compound  functional  remark  minimum thermal conductivity κ_min at room temperature from the Cahill model [W m-1 K-1]  Cahill-Pohl lower limit to the thermal conductivity at high T [W m-1 K-1]  P-wave velocity V_P [km/s]  v_T [km/s]
amorphous Si36Al35Hf29 oxide  r²SCAN+rVV10  a learned potential made the glass  1.0  1.2  5.48  3.05
amorphous indium gallium oxide (Ga/(In+Ga) = 0.34)  r²SCAN+rVV10  a learned potential made the glass  0.93  1.0  5.10  2.60
a-Te₀.₃₈Se₀.₃₁Sb₀.₁₉Ge₀.₁₂  r²SCAN+rVV10  a learned potential made the glass; its conductivities tend to be high  0.24  0.24  2.13  1.15
a-Al₀.₈₉Si₀.₁₁O₁.₅₅  r²SCAN+rVV10  a learned potential made the glass  1.4  1.9  7.94  4.35
a-Al₀.₆₅Ti₀.₁₉Hf₀.₁₆O₁.₆₈  r²SCAN+rVV10  a learned potential made the glass  1.3  1.6  6.60  3.62
a-Ge₀.₄₈Se₀.₄Te₀.₁₂  r²SCAN+rVV10  a learned potential made the glass; its conductivities tend to be high  0.34  0.34  2.69  1.48
a-Al₀.₈₁Si₀.₁₉O₁.₅₉  r²SCAN+rVV10  a learned potential made the glass  1.4  1.8  7.59  4.23
a-C-Si-N (31 at.% Si and 18 at.% N, balance C, ρ = 2.903 g/cm³)  r²SCAN+rVV10  a learned potential made the glass  1.7  2.9  11.1  6.50
a-Ti₀.₅₅Bi₀.₄₅O₁.₇₈  r²SCAN+rVV10  a learned potential made the glass  0.78  0.85  4.26  2.26
a-Zn₀.₆Ga₀.₄O₁.₂  r²SCAN+rVV10  a learned potential made the glass  0.96  1.1  5.14  2.59
a-Si₀.₆Al₀.₂₇B₀.₁₃O₁.₈  r²SCAN+rVV10  a learned potential made the glass  1.1  1.3  6.06  3.49
amorphous silicon-carbon-hydrogen (12 at.% Si, 55 at.% C and 33 at.% H, ρ = 2.372 g/cm³)  r²SCAN+rVV10  a learned potential made the glass; the glass is under strong stress  1.9  3.3  10.5  5.80